Calculated properties

clean W(110), surface W atom (bonded to H and 10 W, and to C of the adsorbate; level with the adsorbate-free surface's top heavy atom) beside reacted SiMe3(NHSiMe3) (split into C5H16NSi2 (on W) and CH3 (on W)), adsorbed at an areal density of 0.88/nm² by PBEsol ΔSCF on r2SCAN+rVV10 geometries (remark: its lab check passed, but had no case like this; other products may be lower) -> core-level W 4f7/2 binding energy (from the Fermi level, calibrated to one measured line) 31.23 eV, core-level W 4f7/2 binding-energy shift (relative to the substrate's own line) -0.16 eV